Computed values

rhombohedral Pb2TeS [No. 166], (11-20) surface plane, 8.9 Å thick layer by PBE => E_vac − E_VBM 4.76 eV
monoclinic Mg3CdZn4S8 [No. 6], Al_{Zn} center (site 3 of 4), with 25% aluminum by PBEsol => calculated largest Eg near the Fermi energy 1.807 eV, calculated HOMO-LUMO gap 0.000 eV
rhombohedral MgB2TiO6 [No. 148], Mg_{Ti} (q = 0) center, 40 atoms per supercell by WC => cell spin magnetic moment 2 μB, largest on-site spin moment 0.189 μB
tetragonal HfSiO [No. 129], (100) surface plane, 6.5 Å thick layer by rev-vdW-DF2 (remark: doubtful: it includes the strain energy of another functional's geometry) => surface formation energy 1.29 J m⁻²
tetragonal MgTa2O6 [No. 136], (001) surface plane, 13.8 Å thick layer by PBEsol => surface formation energy 2.27 J m⁻²
trigonal HfSnS2Se2 [No. 156], N_{S} center (next to 3 Hf), 1 of 8 replaced by r2SCAN+rVV10 => calculated HOMO-LUMO gap 0.000 eV
orthorhombic GeSiO4 [No. 20], (110) surface plane, 15.0 Å thick layer by LDA => calculated bandgap 3.88 eV
monoclinic TaNbO5 [No. 12] by PBE0@PBE => calculated bandgap 4.37 eV